Simulation summary

Compound; Space group; Case; Method; Formation energy [eV atom⁻¹]
In₆Ba₄O₁₃; Iba2; -; r2SCANh; -2.20
TlPm₂Te; Cmcm; -; r2SCAN+rVV10; -1.14
V15SbSi8O56; R3; -; r²SCAN; -2.52
AlSc₁₅Mg₈O₃₂; R3̄m; -; PBE0; -3.42
BiSbSe₃; R3m; -; HSE06+D3; -0.34
Zn₃Hg₈CuSe₁₂; P1; -; r2SCAN+rVV10; -0.36
MgBa₄; I4/mmm; -; r²SCAN; -0.03
Sn₂Li₆Na; Pnnm; -; r2SCAN+rVV10; -0.39
AlZn₃CuS₅; P1; -; r2SCAN+rVV10; -0.96
GeSeS; I2₁2₁2₁; -; r²SCAN; -0.35
AlSe; P6₃/mmc; -; optB86b-vdW; -0.73
Zr5Pb3B; P63/mcm; -; r²SCAN; -0.55
NbCrCa₂O₆; P2₁/c; -; r2SCAN+U; -3.13
TiZrPb₂O₆; P4mm; -; r2SCAN+rVV10; -2.68
Zn₃Hf₃C; Fd3̄m; -; r²SCAN; -0.55
Nb₅ZrC₅; Cm; -; r²SCAN; -0.77
pyrochlore V₂Yb₂O₇; -; -; r²SCAN; -3.07
NbGeSb; P4/nmm; -; r²SCAN; -0.37
Bi₂Ca₄O₉; P3̄c1; -; r2SCAN+rVV10; -2.31
BeZn₃Te₄; I4̄2m; -; r2SCAN+rVV10; -0.51
SnLi₂TeO₆; Pnn2; -; r²SCAN; -1.75
ScFe₈Mn₇La₈Ca₈O₄₈; P1; -; r2SCAN+U; -2.75
Co₂MgB₂; I4/mmm; NSP calculation; r²SCAN; -0.23
Ir₃LaGe₂; Imma; -; r²SCAN; -0.73